{"compound": "Y-doped wurtzite AlN with Y on 25% of cation sites, confined to alternate (0001) planes", "system": "zero stress, Al36Y12N48 supercell, homogeneous polarization switching via the layered hexagonal phase", "method": "HSE06 on r²SCAN+rVV10 geometries", "theoretical band gap (at the transition state) [eV]": 2.80}
{"compound": "α-quartz O2Si", "space_group": "P3221", "system": "K_i-C_O associate, charge 0, spin 1/2, about C1 symmetry, nucleus: O with 2 Si at 1.61 Å, 2.74 Å from the atom with the most spin", "method": "DD-PBE0 on HSE06 geometries", "isotropic ¹⁷O hyperfine coupling a [MHz]": -5.54, "axial ¹⁷O hyperfine coupling b (A∥ = a + 2b) [MHz]": -1.40, "quadrupole coupling eQVzz/h of ¹⁷O [MHz]": -5.33, "net spin on the atom (in its Voronoi cell) [electrons]": 0.008}